First-principles data

Crystal; Symmetry; Case; Functional; Result
Au3Sn2Sb; P63/mmc; -; r2SCAN+rVV10; calculated band gap 0.0 eV
ScZr2B6; P6/mmm; spin-orbit: if heavy; DFT-r2SCAN; "phonon-limited resistivity at 300 K along the best direction in r2SCAN, with any correction for spin-orbit coupling 6.09 μΩ cm; ratio of the highest to the lowest resistivity by direction in r2SCAN, with any correction for spin-orbit coupling 1.25; phonon-limited resistivity at 77 K by Ziman's formula in r2SCAN, with any correction for spin-orbit coupling 0.26 μΩ cm; rise of the phonon-limited resistivity with temperature at 300 K in r2SCAN, with any correction for spin-orbit coupling 0.532 % per K; Drude lifetime of the electrons at 300 K 27.9 fs; plasma energy in r2SCAN 5.18 eV"